Simulation summary

According to HSE, LaAlN2 in I-42d has a calculated band gap of 3.24 eV.

According to r²SCAN, Sc3BeB5 in P-62m (spin-orbit: if heavy) has a phonon-limited resistivity at 300 K along the most conductive direction (r2SCAN, with any spin-orbit correction) of 12.63 micro-ohm cm, a maximum-to-minimum directional resistivity ratio from r2SCAN with any spin-orbit coupling correction of 1.15, an electron-phonon resistivity at 77 K in the Ziman approximation of 0.47 micro-ohm cm, a d ln ρ_e-ph/dT at T = 300 K (r2SCAN, SOC-corrected where applicable) of 0.534 % per K, a τ_Drude (300 K, r2SCAN, SOC-corrected where applicable) of 16.6 fs and a plasma frequency (r2SCAN, with any SOC correction) of 4.61 eV.

At the HSEsol level, Ag4SeO4 in I-4 shows a calculated band gap of 0.47 eV.

According to GGA-PBEsol, monoclinic CoGe in C2/m has a net magnetic moment μ of 0.00 μB per atom.

At the r²SCAN level, zincblende GeSi in F-43m shows a ρ of 3.92 g/cm3, an energy above the convex hull of competing phases of 13 meV per atom and a cohesive energy of 4.26 eV/atom.

According to r²SCAN, Ba2SiSb4 in P-1 (remark: without scattering by electrons; metallic, and in good metals electrons carry most of the heat; the lattice part leaves out scattering by electrons, so may be too high) has an aa component of the lattice thermal conductivity tensor at 300 K (BTE with r2SCAN force constants) of 1.00 W m⁻¹ K⁻¹, a lattice thermal conductivity along the b axis at 300 K (BTE, r2SCAN) of 1.42 W m⁻¹ K⁻¹, a lattice thermal conductivity κ_L in the c direction at 300 K from the phonon BTE with the r2SCAN functional of 1.00 W m⁻¹ K⁻¹, a direction-averaged phonon thermal conductivity of the isotopically pure crystal at 300 K from the Boltzmann transport equation with r2SCAN of 1.16 W m⁻¹ K⁻¹ and a maximum directional lattice thermal conductivity at 300 K from the Boltzmann transport equation with r2SCAN of 1.46 W m⁻¹ K⁻¹.

At the r²SCAN+U level, MnF2 in C2/m (remark: the magnetic order is undecided) shows a largest atom-resolved magnetic moment of 4.27 μB, a saturation magnetization of 0.00 T and an energy gain of the FM state over the most stable alternative spin configuration of -12.9 meV per magnetic atom. When MnF2 (rutile, P42/mnm) is measured, the ordered moment is 5 μB (for Mn).

According to r²SCAN+rVV10, Tl4BaSe7 in Pmn21 has an ε(0) of 22.8.

At the r²SCAN, averaged at 300 K, over all directions level, Sr2ScSbO6 in P2_1/c shows a mean hole effective mass m_h* of 2.51 m₀.

At the r²SCAN+rVV10 level, GaSbTe in R-3m shows a modulus of elasticity in shear of 14 GPa and a modulus of elasticity in tension of 35 GPa.

At the r²SCAN+rVV10 level, YZnAsO in R-3m shows a mean atomic volume of 17.2 Å^3/atom.

According to r²SCAN, harmonic, Hf2Ta2O9 in P2/m has a softest optical mode frequency at the Γ point (r2SCAN, negative for an unstable mode) of 30 cm⁻¹, a r2SCAN maximum zone-center phonon frequency without the nonanalytic correction of 931 cm⁻¹, an ω_min at cell-doubling q-points (r2SCAN, negative if imaginary) of 21 cm⁻¹, a largest imaginary phonon frequency (r2SCAN, given as negative, 0 if none) of 0 cm⁻¹, an average phonon frequency (r2SCAN) of 364 cm⁻¹ and a ratio of upper to lower edge energy of the lowest-energy phonon gap with the r2SCAN meta-GGA (taken as 1 if gapless) of 1.

At the HSE06 with spin-orbit coupling level, KNaSrHgSbAs in Pmc2_1 shows an E_g (HSE06+SOC) of 0.53 eV, a HSE06 spin-splitting energy ΔE at the VBM of 16 meV, a linear-in-k spin-splitting parameter of the valence band edge from HSE06 of 1.01 eV Å, a relative weight of the Rashba component in the HSE06 valence-band-edge spin texture of 79 %, a proportion of spin along one axis at the top of the valence band (HSE06 functional) of 91 % and an overall uniaxial spin fraction at the valence band maximum in HSE06 of 87 %.

According to perturbation theory (r²SCAN), CdSbP in P4_122 (temperature: 600, bands: hse06, carriers: electrons, doping: 19) has an ε_∞ (AMSET input) of 13.4.

According to r²SCAN, MgZnO2 in Pna2_1 has a mean atomic volume of 11.8 Å^3/atom.

According to r²SCAN, Cd2Sn3O8 in C2/m has a bulk modulus B of 117 GPa.

According to r²SCAN, CoNi3Be5 in Cmmm has a ρ of 6.07 g/cm3, an energy above the convex hull of competing phases of 7 meV per atom, a cohesive energy of 4.58 eV/atom and an electronic DOS g(E_F) of 0.24 per eV per atom.

At the r²SCAN level, SrTi2O5 in Cmcm (remark: without LO-TO splitting) shows a highest optical phonon frequency at Γ of 728 cm⁻¹.

At the r²SCAN level, Ta6Nb4O7 in I4/mmm shows a mean atomic volume of 13.3 Å^3/atom.

According to r²SCAN+rVV10, ZnBeSe2 in P-4m2 has a modulus of elasticity in shear of 40 GPa and a modulus of elasticity in tension of 102 GPa.

At the r²SCAN, with independent particles level, TaW2GeSi5 in I4mm (gap: HSE06, wavelength: 365, period: 100, width: 27, height: 150) shows an index of refraction of the film at 365 nm of 4.05 and an Im(ñ) of the film at 365 nm of 2.50.

At the at 0 K, r²SCAN level, Al2CO in Pna2_1 shows a maximum clamped Pockels coefficient r^S of 2.18 pm/V, a highest ratio of constant-strain n³r to relative permittivity along the field of 2.17 pm/V and a clamped n³r along the optimal direction of 25.0 pm/V.

According to a learned potential, on a structure that the potential relaxed and DFT didn't, ScMg3N in P4/nmm has a mean atomic volume of the structure optimised with a machine-learned potential and not with DFT of 17.94 Å^3/atom, a MLIP formation energy (MLIP-relaxed structure, no DFT relaxation) of -0.794 eV/atom and an energy relative to competing phases from a machine-learning potential, on a geometry optimized with the potential but not with DFT of 56 meV per atom.

At the r²SCAN, with independent particles level, TaCo4Ga3 in P4/mmm shows an Im(ñ) of the film at 193 nm of 2.32, an index of refraction of the film at 193 nm of 1.97 and a thickness needed to block 193 nm light to OD 3 of 45 nm.

According to HSE, YAlN2 in P3_121 (remark: without LO-TO splitting) has a highest optical phonon frequency at Γ of 864 cm⁻¹.

According to r²SCAN+rVV10, LiMg6Ga2AlTe9 in Cm has a mean atomic volume of 31.9 Å^3/atom.

At the PBEsol, with HSE06's band energies level, AgAlTe2 in P-4m2 (carriers: holes) shows a hole mobility along the highest-mobility axis (full matrix elements) of 370 cm² V⁻¹ s⁻¹, an ab-plane hole mobility μ_h for tetragonal, trigonal or hexagonal symmetry of 370 cm² V⁻¹ s⁻¹, a hole mobility μ_h along the tetragonal, trigonal or hexagonal c axis of 240 cm² V⁻¹ s⁻¹, a p-type weighted mobility μ_p(m_d*/m_0)^(3/2) of 67 cm² V⁻¹ s⁻¹, a momentum scattering time of holes of 80 fs and a magnitude of the thermoelectric power α for hole doping of 10¹⁸ cm⁻³ within that model of 330 uV/K.

At the r²SCAN level, CsNiTe in Pnma shows a mean atomic volume of 34.2 Å^3/atom.

At the r²SCAN level, Ga2AlN3 in Cmc2_1 shows a modulus of elasticity in shear of 120 GPa and a modulus of elasticity in tension of 300 GPa.

According to r²SCAN, Sc2MoN4 in Fd-3m has a bulk modulus B of 209 GPa.

According to r²SCAN, Ge2SiO6 in P42/mnm (temperature: 300) has a maximum directional lattice thermal conductivity at 300 K from the Boltzmann transport equation with r2SCAN of 42.36 W m⁻¹ K⁻¹, a direction-averaged phonon thermal conductivity of the isotopically pure crystal at 300 K from the Boltzmann transport equation with r2SCAN of 38.15 W m⁻¹ K⁻¹, a four-phonon (4ph) share of scattering among the phonons responsible for heat transport at 300 K from the Peierls–Boltzmann equation in r2SCAN of 1.8 %, a mean free path above which phonons carry half of the heat at 300 K (Boltzmann transport, r²SCAN) of 90.0 nm, an aa component of the lattice thermal conductivity tensor at 300 K (BTE with r2SCAN force constants) of 33.45 W m⁻¹ K⁻¹ and a lattice thermal conductivity along the b axis at 300 K (BTE, r2SCAN) of 33.45 W m⁻¹ K⁻¹.

At the r²SCAN+rVV10 level, TlIn4 in I4/m shows a transport spin polarization (negative if minority spins dominate) of 0.00 %, an rms group velocity of electrons at the Fermi energy of 14.19 10⁵ m/s, a minimum plasma energy ħω_p over all directions of 9.04 eV, a ρλ figure of merit of 8.9 10⁻¹⁶ Ω m², a ρλ along the best axis of 8.6 10⁻¹⁶ Ω m² and a resistivity × electron MFP, worst axis of 9.1 10⁻¹⁶ Ω m².